{"formula": "Ge(100)(2×1) with 0.5 ML OH and 0.5 ML H paired on each dimer, with OH confined to one side of the row", "case": "Ga atom (in C2H6Ga; bonded to 2 C, and to 2 O of the surface) of the adsorbed product of the step O-H* + GaMe3 → O-GaMe2* + CH4, areal coverage of 0.78 per square nanometer", "xc": "PBEsol ΔSCF on r²SCAN+rVV10 geometries", "remark": "its lab check passed, but had no case like this; its calibration, in a metal, may not carry over; the product may have lower forms", "Ga 2p3/2 BE (vs. E_vac of the adsorbate-free surface, one-point calibration to experiment) [eV]": 1121.42}